{"formula": "Ru (0001), bare", "case": "bis(acetylacetonato)dicarbonylruthenium adsorbed on a full inhibitor layer of bis(dimethylamino)dimethylsilane (bound by SiMe2(NMe2)2 → SiC6H17N2* + ½ H2; 1.9 per nm²), less one molecule per cell,, 1.57 nm² cell", "xc": "r2SCAN+rVV10", "shortest Ru–Ru distance between the molecule and the surface [Å]": 2.62, "closest C···Ru contact, C of the molecule to Ru of the surface [Å]": 1.96, "z-position of the precursor Ru relative to the top heavy atom of the undisturbed layer [Å]": -2.5, "total Bader charge of the adsorbed molecule [e]": -1.45}